At the HSE12s level, AlY₃ (space group Pm3̄m, no. 221) shows a density of states N(E) averaged over approximately EF ± 0.2 eV of 1.043 states/eV per atom and an average band velocity magnitude at EF of 3.586 10⁵ m/s.